First-principles data

α-cristobalite SiO2(101) with 4.9 single silanols per nm², band of the bend of OH bonded to Si (one mode per cell) at the reacting site after the step O-SiMe3* + GaMe3 → O-GaMe2* + SiMe4 (earlier: SiMe3(NMe2) binds at O-H and loses NMe2 as HNMe2), 1.6 nm² cell | rev-vdW-DF2 (remark: not checked against measurements; the product may have lower forms) | out-of-plane IR intensity per cell 38 km/mol